First-principles data

crystal & space group & case & theory & remark & shortest Mg–Si separation, defect charge +1 [Å] & Δr(Mg) from the lattice site, q = +1 [Å] \\
\hline
GeSi3 & No. 115 & substitutional Mg impurity at the Si site (MgSi), chemically ordered alloy, 2g lattice site, coordination shell of 2 Si and 2 Ge with mean radius 2.38 Å & HSE06 & this charge state isn't settled & 2.48 & 0.10 \\